Relaxed structures from a DFT study of these cases:
- an O vacancy with added H near the interface of amorphous ZrO2 on amorphous SiO2
- an O vacancy near the interface of amorphous ZrO2 on amorphous SiO2

They can include metastable forms and reference structures, such as a clean host or a free molecule. Learned potentials proposed many of the starting structures, and made any amorphous part.

A periodic cell (HO149Si35Zr40, charge +1), relaxed in r2SCAN:
225
Lattice="11 0 0 0 11 0 0 0 24.5741" pbc="T T T"
O 7.027 3.73 0.059
Zr 8.024 7.396 0.067
Si 7.989 2.415 0.175
Zr 3.256 10.797 0.25
O 0.745 8.711 0.489
O 1.184 3.321 0.55
O 7.037 1.3 0.94
Zr 4.31 7.6 0.912
O 9.296 2.851 1.074
Zr 10.598 4.698 1.16
O 6.223 8.026 1.211
O 1.557 0.324 1.299
Zr 10.757 10.364 1.256
O 9.02 8.771 1.369
O 8.691 5.918 1.488
Zr 7.242 10.131 1.478
O 3.949 0.908 1.897
O 9.043 0.183 2.026
O 3.327 9.27 1.959
Zr 2.228 2.192 2.09
O 0.613 5.978 2.318
O 4.173 3.391 2.514
O 3.43 6.712 2.521
Zr 5.666 1.988 2.729
O 0.214 1.687 3.006
O 7.375 3.074 3.005
O 0.187 9.187 2.971
O 5.82 10.825 2.959
Zr 9.25 1.966 3.129
O 9.797 4.216 3.244
Zr 7.843 5.062 3.178
Zr 1.667 7.741 3.244
O 7.504 9.137 3.294
Zr 9.328 8.319 3.393
O 1.689 3.668 3.454
Zr 3.704 10.509 3.551
Zr 3.888 5.053 3.72
O 5.909 5.5 3.702
O 2.564 1.1 3.991
O 8.156 0.653 4.4
Zr 0.346 5.109 4.376
O 8.322 6.688 4.367
O 10.911 7.218 4.474
O 2.685 8.849 4.591
O 5.351 1.734 4.681
O 2.17 6.07 4.687
Zr 6.704 10.111 4.891
Zr 1.109 2.093 5.025
O 9.949 2.416 5.253
O 9.183 9.157 5.325
O 4.699 10.204 5.27
O 3.813 3.889 5.425
O 7.58 4.438 5.527
O 6.157 8.187 5.543
O 0.232 0.241 5.589
O 4.445 6.305 5.696
Zr 6.5 6.218 5.759
O 1.195 3.948 5.906
Zr 9.169 0.456 6.134
O 10.136 5.394 6.08
Zr 4.127 8.401 6.224
Zr 9.781 7.408 6.269
Zr 4.419 2.179 6.402
Zr 9.035 3.712 6.645
O 2.355 1.603 6.723
Zr 2.72 5.191 6.698
O 7.296 10.693 6.781
Zr 0.923 10.21 7.106
O 8.053 6.799 7.176
O 0.412 8.172 7.247
O 8.343 1.909 7.274
O 2.813 9.699 7.383
O 4.851 0.553 7.648
O 3.16 7.031 7.63
O 5.862 2.887 7.689
O 9.924 10.431 7.807
O 5.076 8.784 8.013
O 3.357 3.701 8.063
O 1.148 5.588 8.115
O 0.038 3.008 8.228
O 5.793 5.781 8.215
Zr 6.743 0.997 8.345
O 8.829 4.295 8.607
Zr 1.844 2.252 8.674
O 1.098 0.315 8.803
Zr 1.582 7.469 8.897
Zr 7.759 6.061 9.086
Zr 3.92 10.379 9.072
Zr 5.089 3.991 9.39
Zr 10.835 4.644 9.425
Zr 4.831 7.359 9.396
O 3.407 1.351 9.696
O 9.697 6.479 9.679
O 8.443 1.074 9.754
O 3.101 8.523 9.764
O 5.968 10.491 9.815
Zr 10.222 10.795 9.793
O 6.951 7.7 9.948
O 0.29 8.901 9.897
O 3.776 5.758 10.08
O 6.014 2.226 10.169
O 6.873 4.647 10.327
O 1.4 3.571 10.49
O 1.08 6.267 10.636
Zr 8.003 2.895 10.682
O 10.913 1.015 11.132
O 9.83 3.79 11.095
O 9.109 9.389 11.134
O 4.034 3.64 11.241
Zr 10.484 7.577 11.242
Zr 6.819 9.346 11.219
O 4.989 8.233 11.394
O 3.781 10.541 11.461
Zr 4.189 1.648 11.614
Zr 2.625 5.077 11.656
H 8.966 9.984 11.92
Zr 0.232 2.672 12.128
Si 4.112 9.239 12.349
O 7.581 10.84 12.362
O 2.369 1.891 12.576
O 7.976 2.398 12.567
O 0.5 7.554 12.901
O 5.565 1.463 13.001
O 7.335 8.129 13.063
Si 7.141 1.152 13.204
O 3.487 5.929 13.225
O 1.016 4.355 13.268
Si 8.586 7.013 13.31
O 2.951 8.632 13.264
O 5.364 9.659 13.358
Si 1.809 1.355 14.035
O 0.28 1.847 13.958
O 7.792 5.819 14.134
O 1.857 10.768 14.086
Si 6.272 8.607 14.237
Si 0.083 7.499 14.467
O 9.486 7.777 14.508
O 9.675 4.142 14.589
Si 4.356 6.057 14.578
O 5.41 7.308 14.561
Si 2.291 9.323 14.59
Si 0.265 4.527 14.745
O 7.523 0.927 14.753
O 5.06 4.606 14.773
O 2.779 1.973 15.142
O 0.438 6.082 15.123
O 0.996 8.602 15.202
Si 8.372 4.836 15.29
O 7.104 9.379 15.377
O 3.428 9.395 15.726
O 7.23 3.823 15.865
Si 7.714 10.822 15.9
O 3.579 6.349 15.988
O 0.737 3.754 16.075
Si 5.623 3.876 16.116
O 5.004 2.398 16.363
O 9.255 10.851 16.418
Si 3.476 1.932 16.599
O 8.879 5.698 16.566
O 0.405 1.305 17.081
O 6.838 0.201 17.196
O 3.306 0.486 17.262
Si 3.451 9.899 17.262
Si 0.98 2.825 17.368
O 5.065 4.715 17.401
Si 4.351 6.181 17.419
Si 10.069 0.551 17.643
O 2.587 2.866 17.578
O 5.622 7.164 17.615
O 4.871 9.598 17.9
Si 8.967 5.699 18.171
O 2.401 9.075 18.164
Si 6.241 10.265 18.351
O 9.218 1.686 18.453
O 10.317 6.443 18.647
O 3.3 6.554 18.589
O 0.268 3.313 18.741
O 8.819 4.206 18.74
O 7.17 8.985 18.706
O 10.385 10.438 18.774
O 7.788 6.477 18.889
Si 6.575 7.483 18.883
Si 9.748 3.009 19.238
Si 2.651 7.897 19.26
O 6.006 0.164 19.654
O 1.266 7.515 19.915
Si 10.722 7.15 20.038
O 5.859 7.243 20.312
Si 9.898 10.119 20.289
O 9.915 8.511 20.419
O 3.592 8.459 20.471
O 8.423 10.677 20.657
Si 7.02 0.449 20.861
O 9.648 2.876 20.861
O 7.211 2.037 20.958
O 10.501 6.11 21.275
Si 4.675 7.615 21.335
O 10.916 10.877 21.314
Si 8.324 2.842 21.802
O 3.908 6.31 21.912
O 7.744 4.307 22.153
O 6.28 10.97 22.211
O 5.349 8.507 22.532
Si 0.405 0.349 22.771
O 0.969 1.888 22.779
Si 10.661 6.604 22.81
O 1.032 7.531 22.759
O 5.157 4.232 22.872
O 2.552 4.137 22.958
Si 3.838 5.16 23.065
O 1.698 10.307 23.136
O 8.517 2.074 23.238
Si 6.084 9.767 23.235
Si 6.655 4.633 23.317
O 9.413 7.495 23.27
Si 1.934 2.831 23.702
O 6.757 6.173 23.719
Si 1.574 8.697 23.701
O 10.758 5.403 23.906
O 10.387 0.056 23.967
O 7.478 9.398 23.982
O 3.153 8.651 24.074
O 3.064 1.834 24.318
O 3.884 5.924 24.489
O 5.237 10.302 24.535

A periodic cell (HO149Si35Zr40, charge +1), relaxed in r2SCAN:
225
Lattice="11 0 0 0 11 0 0 0 24.5741" pbc="T T T"
Zr 8.06 7.375 0.044
O 7.037 3.695 0.102
Si 8.016 2.378 0.183
Zr 3.269 10.75 0.248
O 0.754 8.648 0.441
O 1.223 3.272 0.543
O 7.067 1.244 0.925
Zr 4.349 7.569 0.92
O 9.33 2.815 1.07
Zr 10.652 4.672 1.123
Zr 10.782 10.282 1.219
O 1.564 0.272 1.291
O 8.753 5.794 1.324
O 6.266 8.001 1.254
O 9.043 8.7 1.392
Zr 7.274 10.079 1.494
O 3.958 0.843 1.892
O 9.1 0.143 2.014
O 3.326 9.206 1.97
Zr 2.254 2.147 2.088
O 0.61 5.969 2.327
O 4.196 3.315 2.466
O 3.454 6.664 2.512
Zr 5.691 1.928 2.698
O 5.839 10.787 2.943
O 0.288 1.691 3.027
O 7.415 2.983 2.977
Zr 7.856 4.971 2.977
O 0.238 9.136 2.959
Zr 9.314 1.916 3.123
O 9.814 4.187 3.222
Zr 1.73 7.707 3.259
O 7.588 9.178 3.339
O 1.788 3.687 3.428
Zr 9.385 8.301 3.439
O 5.911 5.426 3.547
Zr 3.709 10.46 3.565
Zr 3.851 4.96 3.672
O 2.616 1.084 4.001
O 8.291 6.621 4.135
O 8.245 0.614 4.418
Zr 0.359 5.09 4.368
O 10.936 7.189 4.54
O 2.733 8.807 4.605
O 5.435 1.702 4.673
O 2.199 6.044 4.676
Zr 6.716 10.163 4.891
Zr 1.167 2.067 5.057
O 10.015 2.369 5.226
O 4.712 10.218 5.276
O 3.872 3.889 5.422
O 9.275 9.078 5.393
O 7.541 4.402 5.467
Zr 6.554 6.255 5.46
O 6.193 8.234 5.482
O 0.339 0.205 5.682
O 4.528 6.307 5.691
O 1.234 3.944 5.884
O 10.123 5.359 6.061
Zr 9.27 0.381 6.155
Zr 4.201 8.396 6.273
Zr 4.485 2.17 6.381
Zr 9.884 7.376 6.373
Zr 9.006 3.658 6.531
O 2.445 1.643 6.724
Zr 2.756 5.211 6.704
O 7.363 10.641 6.784
O 7.984 6.751 7.065
O 8.422 1.847 7.248
Zr 1.014 10.138 7.209
O 0.496 8.114 7.345
O 2.948 9.78 7.346
O 4.934 0.553 7.624
O 3.141 7.054 7.616
O 5.945 2.854 7.702
O 9.972 10.387 7.855
O 3.402 3.736 8.067
O 1.168 5.537 8.13
O 5.167 8.679 8.073
O 0.054 2.965 8.188
Zr 6.839 0.94 8.322
O 8.818 4.258 8.475
O 5.633 5.737 8.473
Zr 1.857 2.253 8.666
O 1.171 0.301 8.853
Zr 7.718 5.901 8.909
Zr 1.66 7.347 9.089
Zr 4.003 10.448 9.087
Zr 5.118 3.866 9.354
Zr 10.786 4.601 9.373
O 9.59 6.462 9.527
Zr 4.758 7.388 9.519
O 3.48 1.435 9.677
O 3.106 8.68 9.739
O 6.078 10.44 9.722
O 8.443 1.03 9.778
O 0.352 8.833 9.949
Zr 10.201 10.696 9.857
O 3.31 6.109 10.145
O 5.992 2.154 10.249
O 6.946 4.52 10.293
O 6.929 7.361 10.276
O 1.363 3.53 10.47
O 0.82 6.143 10.681
Zr 7.965 2.795 10.798
O 8.972 9.265 10.804
O 9.786 3.721 11.039
H 6.911 6.897 11.131
O 10.862 0.955 11.192
O 4.009 3.786 11.156
Zr 10.284 7.574 11.159
Zr 7.031 9.537 11.242
O 5.061 8.384 11.426
O 3.9 10.677 11.468
Zr 4.176 1.768 11.642
Zr 2.474 5.1 11.702
Zr 0.205 2.64 12.099
O 7.36 0.054 12.37
Si 4.161 9.363 12.374
O 2.339 1.974 12.555
O 7.885 2.528 12.727
O 0.363 7.613 12.801
O 7.272 8.265 13.124
O 5.435 1.682 13.152
O 0.96 4.375 13.241
O 3.417 5.956 13.234
O 2.908 8.733 13.165
Si 6.997 1.306 13.334
Si 8.502 7.107 13.356
O 5.249 9.769 13.544
Si 1.819 1.454 14.043
O 0.271 1.866 13.957
O 7.719 5.905 14.182
O 2.009 10.887 14.16
Si 6.185 8.681 14.312
Si 0.037 7.57 14.383
O 9.628 4.204 14.528
O 9.443 7.836 14.525
Si 2.3 9.372 14.542
Si 4.298 6.086 14.578
O 5.355 7.337 14.56
Si 0.214 4.59 14.716
O 7.413 0.956 14.839
O 5.019 4.642 14.774
O 0.42 6.154 15.039
O 2.756 2.192 15.105
O 0.951 8.696 15.079
Si 8.336 4.872 15.274
O 7.036 9.403 15.48
O 3.394 9.302 15.726
O 7.194 3.861 15.857
O 3.509 6.357 15.983
Si 7.665 10.849 15.97
O 0.67 3.834 16.067
Si 5.588 3.924 16.121
O 4.968 2.448 16.399
O 9.226 10.893 16.42
Si 3.424 2.003 16.566
O 8.919 5.67 16.554
O 3.187 0.508 17.085
O 0.354 1.372 17.071
Si 3.401 9.931 17.215
O 6.858 0.263 17.298
Si 0.928 2.892 17.352
O 5.052 4.786 17.402
Si 4.278 6.222 17.415
Si 10.033 0.604 17.644
O 2.535 2.902 17.579
O 5.496 7.268 17.625
O 4.817 9.743 17.893
Si 8.943 5.728 18.156
O 2.384 9.121 18.17
Si 6.188 10.335 18.415
O 9.187 1.741 18.457
O 10.28 6.489 18.637
O 3.209 6.562 18.581
O 0.223 3.386 18.727
O 8.77 4.267 18.802
O 7.726 6.535 18.759
O 7.072 9.029 18.778
O 10.349 10.484 18.771
Si 6.503 7.514 18.868
Si 9.717 3.06 19.247
Si 2.616 7.93 19.255
O 5.949 0.213 19.73
O 1.217 7.608 19.913
Si 10.686 7.191 20.027
O 5.838 7.175 20.304
Si 9.868 10.144 20.283
O 9.849 8.534 20.411
O 3.59 8.441 20.466
O 8.406 10.729 20.665
Si 7.002 0.488 20.907
O 9.647 2.895 20.87
O 7.194 2.078 21
O 10.503 6.116 21.24
Si 4.671 7.591 21.33
O 10.919 10.861 21.302
Si 8.337 2.859 21.825
O 3.911 6.293 21.932
O 7.778 4.324 22.216
O 6.299 10.99 22.271
O 5.375 8.503 22.498
O 1.08 7.49 22.716
Si 0.426 0.314 22.757
O 0.995 1.849 22.77
Si 10.714 6.56 22.783
O 5.179 4.21 22.892
O 2.584 4.094 22.956
Si 3.853 5.134 23.077
O 1.719 10.265 23.114
O 8.54 2.064 23.244
Si 6.103 9.744 23.242
O 9.464 7.436 23.273
Si 6.665 4.618 23.365
Si 1.968 2.784 23.693
Si 1.608 8.652 23.669
O 6.729 6.159 23.774
O 10.406 0.015 23.949
O 10.855 5.349 23.859
O 7.502 9.361 23.977
O 3.18 8.612 24.07
O 3.093 1.776 24.301
O 3.89 5.893 24.503
O 5.253 10.23 24.56

A periodic cell (HO149Si35Zr40, charge +3), relaxed in HSE06:
225
Lattice="11 0 0 0 11 0 0 0 24.5741" pbc="T T T"
Zr 8.117 7.428 0.039
Si 8.044 2.361 0.303
O 7.08 3.712 0.297
Zr 3.297 10.698 0.317
O 0.81 8.637 0.493
O 1.256 3.259 0.598
O 7.07 1.224 0.992
Zr 4.393 7.538 0.958
O 9.358 2.818 1.162
Zr 10.719 4.671 1.16
O 8.857 5.765 1.214
O 6.293 8.057 1.28
Zr 10.807 10.233 1.288
O 9.055 8.689 1.44
O 1.596 0.219 1.462
Zr 7.32 10.043 1.524
O 3.971 0.824 1.965
O 3.44 9.206 1.972
O 9.14 0.158 2.051
Zr 2.275 2.136 2.123
O 0.604 5.963 2.413
O 4.204 3.283 2.484
O 3.452 6.635 2.538
Zr 5.716 1.89 2.631
Zr 7.855 4.901 2.731
O 5.889 10.741 2.922
O 7.443 2.935 3.027
O 0.237 9.038 3.02
O 0.301 1.7 3.131
Zr 9.319 1.903 3.195
O 9.79 4.191 3.245
Zr 1.724 7.628 3.326
O 1.776 3.683 3.439
O 5.942 5.354 3.448
O 7.672 9.187 3.392
Zr 9.42 8.241 3.577
Zr 3.724 10.44 3.566
Zr 3.883 4.93 3.664
O 8.272 6.5 3.951
O 2.744 1.151 4.181
Zr 0.301 5.069 4.416
O 8.328 0.579 4.497
O 5.549 1.615 4.593
O 2.774 8.788 4.587
O 2.207 6.002 4.707
O 10.958 7.118 4.668
Zr 6.751 10.164 4.871
Zr 1.119 2.096 5.044
O 4.743 10.208 5.239
Zr 6.634 6.251 5.298
O 9.902 2.436 5.359
O 3.817 3.817 5.414
O 6.207 8.237 5.454
O 9.289 8.915 5.529
O 0.242 0.247 5.605
O 4.6 6.238 5.622
O 7.374 4.389 5.691
O 1.2 3.935 5.901
Zr 4.339 1.966 6.089
O 10.073 5.309 6.168
Zr 4.259 8.355 6.23
Zr 9.251 0.499 6.271
Zr 2.774 5.21 6.633
Zr 9.987 7.329 6.613
Zr 8.873 3.737 6.66
O 2.287 1.562 6.767
O 7.382 10.723 6.769
O 7.945 6.747 7.018
Zr 1.127 10.256 7.074
O 2.979 9.723 7.226
O 0.701 8.257 7.311
O 4.788 0.516 7.471
O 5.705 2.771 7.459
O 8.464 1.907 7.567
O 3.311 6.981 7.633
O 10.174 10.468 7.877
O 5.15 8.756 8.021
O 3.283 3.77 8.094
O 1.251 5.574 8.08
Zr 6.626 0.981 8.197
O 0.056 2.997 8.297
Zr 1.88 2.29 8.679
O 8.738 4.324 8.714
O 9.921 6.772 8.792
O 1.527 0.209 8.921
Zr 7.876 6.252 8.948
O 5.864 5.548 9
Zr 1.736 7.382 9.015
Zr 3.822 10.504 8.982
Zr 5.036 3.715 9.17
Zr 10.807 4.723 9.28
Zr 4.877 7.475 9.488
O 8.281 0.322 9.696
O 3.706 1.665 9.662
O 6.973 7.845 9.721
O 3.183 8.698 9.717
O 5.785 10.768 9.666
O 6.596 2.533 9.847
Zr 10.383 10.512 9.825
O 0.517 8.783 10.056
O 3.337 6.207 10.158
Zr 8.562 2.329 10.317
O 1.424 3.555 10.49
O 0.801 6.145 10.632
Zr 7.171 9.689 10.646
O 10.516 1.275 10.738
O 9.166 9.174 10.799
O 9.84 3.788 10.999
O 8.715 6.134 11.014
O 4.14 3.788 11.119
Zr 10.284 7.522 11.11
H 8.893 5.261 11.408
O 5.224 8.548 11.356
Zr 2.55 5.099 11.524
O 3.758 10.752 11.46
Zr 4.102 1.789 11.687
Zr 0.209 2.697 12.068
O 8.195 2.052 12.24
Si 4.208 9.44 12.268
O 7.296 10.618 12.325
O 2.288 1.975 12.565
O 5.663 1.646 12.841
O 10.845 7.618 12.949
Si 7.166 1.061 13.02
O 3.015 8.714 13.099
O 3.213 5.86 13.211
O 0.639 4.324 13.262
O 7.476 8.01 13.348
O 5.211 9.807 13.555
O 0.154 1.638 13.764
Si 1.71 1.353 14.014
Si 6.077 8.566 14.029
O 2.025 10.807 14.103
O 5.208 7.271 14.309
O 9.297 4.383 14.514
Si 4.141 6.038 14.504
Si 0.042 7.61 14.541
Si 2.489 9.338 14.521
O 7.52 0.77 14.588
O 4.889 4.622 14.746
Si 10.928 4.594 14.713
Si 8.198 7.83 14.816
O 1.234 8.515 15.047
O 2.551 2.143 15.107
O 0.193 6.134 15.11
O 9.668 8.287 15.12
O 7.77 6.393 15.336
O 7.164 9.128 15.369
Si 8.261 4.864 15.67
O 3.521 9.399 15.766
O 7.005 3.89 15.949
O 3.387 6.403 15.894
Si 7.601 10.815 15.856
O 0.398 3.728 15.976
Si 5.392 3.942 16.14
O 4.737 2.489 16.417
Si 3.198 2.015 16.588
O 9.019 10.9 16.591
O 6.457 0.09 16.916
O 9.147 4.984 16.992
O 2.979 0.523 17.119
O 0.132 1.397 17.13
Si 0.681 2.928 17.349
Si 3.318 9.969 17.286
O 4.878 4.854 17.378
Si 4.083 6.267 17.361
O 2.29 2.949 17.545
O 5.224 7.396 17.586
Si 9.859 0.644 17.788
O 2.288 9.054 18.118
O 4.601 9.911 18.224
O 7.476 6.455 18.344
Si 6.107 10.372 18.325
Si 8.811 5.604 18.437
O 3.001 6.509 18.522
O 9.013 1.799 18.581
O 6.983 9.031 18.592
O 10.997 3.468 18.72
Si 6.37 7.527 18.727
O 10.016 6.572 18.831
O 10.255 10.534 18.883
Si 2.519 7.894 19.243
Si 9.594 3.066 19.441
O 8.597 4.333 19.398
O 6.267 0.416 19.505
O 1.114 7.65 19.909
O 5.86 7.199 20.221
Si 10.611 7.232 20.16
O 3.543 8.311 20.443
Si 9.883 10.176 20.424
O 9.81 8.575 20.578
O 8.459 10.783 20.845
Si 7.039 0.528 20.9
O 9.686 2.746 21.039
O 7.176 2.103 21.169
O 10.534 6.115 21.335
Si 4.685 7.526 21.29
O 0.006 10.845 21.384
O 4.018 6.185 21.905
Si 8.365 2.815 21.981
O 6.174 10.871 22.084
O 7.886 4.294 22.42
O 5.372 8.424 22.478
O 1.153 7.498 22.749
Si 0.505 0.304 22.835
O 1.069 1.835 22.829
Si 10.808 6.553 22.863
O 2.675 4.044 23.015
O 5.27 4.166 23.012
Si 3.936 5.092 23.109
Si 6.075 9.714 23.179
O 1.797 10.259 23.201
O 8.532 2.001 23.384
O 9.561 7.431 23.352
Si 6.729 4.611 23.513
Si 1.667 8.638 23.727
Si 2.023 2.767 23.76
O 10.998 5.352 23.925
O 6.767 6.151 23.904
O 7.478 9.366 23.945
O 10.499 0.003 24.035
O 3.23 8.577 24.136
O 3.092 1.753 24.447
O 3.943 5.896 24.51
O 5.234 10.284 24.462

A periodic cell (HO149Si35Zr40, charge +2, net moment 1 μB), relaxed in HSE06:
225
Lattice="11 0 0 0 11 0 0 0 24.5741" pbc="T T T"
Zr 8.13 7.438 0.035
Si 8.039 2.361 0.309
O 7.089 3.727 0.299
Zr 3.299 10.709 0.322
O 0.791 8.663 0.476
O 1.279 3.249 0.597
O 7.053 1.235 0.987
Zr 4.391 7.55 0.967
O 9.355 2.812 1.16
Zr 10.738 4.658 1.153
O 8.879 5.777 1.194
O 6.295 8.049 1.266
Zr 10.801 10.262 1.292
O 1.593 0.245 1.419
O 9.063 8.7 1.422
Zr 7.318 10.051 1.53
O 9.114 0.161 2.044
O 3.977 0.827 1.972
O 3.441 9.22 1.978
Zr 2.273 2.131 2.152
O 0.63 5.959 2.374
O 4.189 3.297 2.506
O 3.487 6.64 2.551
Zr 5.707 1.907 2.651
Zr 7.884 4.899 2.709
O 5.913 10.747 2.944
O 7.447 2.937 3.046
O 0.245 9.07 2.997
O 0.28 1.656 3.125
Zr 9.307 1.897 3.225
O 9.802 4.185 3.213
Zr 1.733 7.653 3.33
O 7.669 9.143 3.365
O 1.722 3.643 3.455
O 5.984 5.287 3.507
Zr 9.438 8.226 3.561
Zr 3.762 10.445 3.587
Zr 3.929 4.956 3.715
O 8.286 6.468 3.948
O 2.713 1.115 4.179
Zr 0.306 5.096 4.385
O 8.329 0.553 4.505
O 5.476 1.639 4.588
O 0.015 7.171 4.612
O 2.801 8.786 4.58
O 2.222 5.997 4.701
Zr 6.798 10.078 4.896
Zr 1.089 2.098 5.048
O 4.794 10.163 5.244
O 9.908 2.42 5.373
O 3.751 3.796 5.423
Zr 6.694 6.164 5.369
O 6.236 8.177 5.491
O 9.25 8.884 5.496
O 0.219 0.237 5.61
O 4.623 6.189 5.623
O 1.133 3.942 5.914
O 7.464 4.439 5.987
O 10.041 5.405 5.997
Zr 4.303 1.97 6.116
Zr 4.28 8.318 6.232
Zr 9.232 0.54 6.296
Zr 9.97 7.325 6.623
Zr 2.724 5.202 6.651
O 2.255 1.565 6.77
O 7.377 10.727 6.779
Zr 9.101 3.768 6.858
O 7.971 6.814 7.087
Zr 1.111 10.248 7.07
O 2.967 9.709 7.206
O 0.688 8.257 7.309
O 4.771 0.49 7.464
O 5.654 2.757 7.474
O 8.451 1.903 7.644
O 3.291 6.971 7.62
O 10.142 10.448 7.864
O 5.143 8.73 8.025
O 3.24 3.766 8.111
O 1.21 5.585 8.057
Zr 6.598 0.974 8.208
O 10.962 2.931 8.297
Zr 1.823 2.293 8.686
O 9.896 6.775 8.835
O 1.494 0.197 8.911
O 8.602 4.264 8.913
O 5.83 5.554 9.009
Zr 7.856 6.238 8.992
Zr 1.712 7.368 9.001
Zr 3.788 10.496 8.967
Zr 5.013 3.718 9.169
Zr 10.742 4.716 9.314
Zr 4.857 7.469 9.507
O 8.243 0.303 9.705
O 3.653 1.639 9.652
O 3.165 8.689 9.713
O 5.747 10.747 9.671
O 6.946 7.83 9.77
Zr 10.35 10.511 9.81
O 6.523 2.494 9.873
O 0.496 8.79 10.038
O 3.322 6.188 10.149
Zr 8.534 2.364 10.267
O 1.399 3.53 10.492
O 0.807 6.164 10.64
Zr 7.157 9.691 10.646
O 10.493 1.275 10.723
O 9.152 9.176 10.813
O 4.109 3.776 11.115
O 9.803 3.778 11.072
O 8.704 6.146 11.062
Zr 10.279 7.526 11.101
H 8.886 5.261 11.43
O 5.189 8.529 11.39
Zr 2.516 5.089 11.511
O 3.72 10.74 11.473
Zr 4.086 1.777 11.665
Zr 0.175 2.676 12.062
O 8.164 2.04 12.212
Si 4.175 9.435 12.281
O 7.262 10.595 12.342
O 2.279 1.958 12.568
O 5.635 1.632 12.841
O 10.846 7.631 12.95
Si 7.145 1.06 12.999
O 2.985 8.71 13.121
O 3.201 5.856 13.198
O 0.644 4.313 13.262
O 7.466 8.003 13.338
O 5.177 9.808 13.572
O 0.14 1.637 13.779
Si 1.699 1.355 14.013
Si 6.064 8.567 14.001
O 2.001 10.807 14.135
O 5.203 7.268 14.299
O 9.291 4.381 14.512
Si 4.13 6.04 14.484
Si 0.031 7.609 14.538
Si 2.465 9.337 14.54
O 7.508 0.781 14.576
O 4.883 4.626 14.739
Si 10.925 4.591 14.701
Si 8.184 7.832 14.806
O 2.539 2.146 15.11
O 0.182 6.132 15.105
O 9.654 8.283 15.12
O 1.215 8.512 15.075
O 7.76 6.395 15.333
O 7.156 9.133 15.353
Si 8.257 4.867 15.664
O 3.504 9.399 15.783
Si 7.588 10.819 15.837
O 6.999 3.896 15.949
O 3.38 6.407 15.879
O 0.385 3.732 15.977
Si 5.386 3.951 16.131
O 4.729 2.499 16.418
Si 3.19 2.024 16.586
O 9.004 10.907 16.583
O 6.447 0.089 16.905
O 9.138 4.988 16.989
O 2.984 0.536 17.134
O 0.123 1.398 17.13
Si 0.671 2.931 17.345
Si 4.078 6.279 17.344
Si 3.313 9.979 17.296
O 4.87 4.865 17.369
O 2.28 2.955 17.546
O 5.222 7.404 17.571
Si 9.845 0.647 17.779
O 2.278 9.076 18.135
O 4.599 9.911 18.229
O 7.465 6.453 18.342
Si 6.107 10.373 18.316
Si 8.803 5.605 18.434
O 2.999 6.526 18.507
O 9.002 1.803 18.575
O 6.984 9.032 18.581
O 10.988 3.468 18.719
Si 6.363 7.531 18.716
O 10.002 6.578 18.832
O 10.239 10.537 18.877
Si 2.514 7.902 19.242
Si 9.584 3.066 19.439
O 8.59 4.336 19.396
O 6.273 0.417 19.496
O 1.109 7.646 19.9
O 5.849 7.208 20.209
Si 10.605 7.234 20.161
O 3.535 8.312 20.445
Si 9.882 10.183 20.423
O 9.813 8.582 20.578
O 8.455 10.783 20.847
Si 7.034 0.526 20.898
O 9.678 2.742 21.035
O 7.17 2.102 21.164
O 10.539 6.115 21.33
Si 4.681 7.527 21.29
O 0.006 10.861 21.372
O 4.021 6.181 21.896
Si 8.358 2.812 21.982
O 6.163 10.868 22.076
O 7.886 4.294 22.412
O 5.368 8.427 22.472
O 1.16 7.499 22.747
Si 0.509 0.312 22.83
O 1.079 1.841 22.824
Si 10.817 6.55 22.862
O 2.686 4.046 23.013
O 5.278 4.172 23.012
Si 3.942 5.097 23.112
Si 6.075 9.714 23.179
O 1.798 10.263 23.181
O 9.569 7.431 23.339
O 8.517 2 23.383
Si 6.738 4.62 23.513
Si 1.662 8.65 23.723
Si 2.046 2.76 23.761
O 0.009 5.341 23.909
O 6.781 6.162 23.886
O 7.482 9.369 23.93
O 10.494 0.016 24.021
O 3.223 8.586 24.14
O 3.129 1.746 24.414
O 3.95 5.909 24.504
O 5.238 10.278 24.464
